DFT results

crystal, space group, functional, bulk modulus B [GPa]
V₆GeSi, "Pm3̄, cubic", r²SCAN, 201
Cs₈Zn₈Mo₁₂O₄₇(O₂), "P1, triclinic", r²SCAN, 46
SmCo₂P₂, "P4/nmm, tetragonal", r²SCAN, 161
Pb₂O₃, "P2₁/c, monoclinic", r²SCAN, 28
Mo₄PdAu, "P2/m, monoclinic", r²SCAN, 230
Y2Te5O13, P-1, r²SCAN+rVV10, 47
CsPt₂Cd₃, "P6/mmm, hexagonal", r²SCAN, 62
VTeO₄F, "P2₁, monoclinic", r²SCAN+rVV10, 30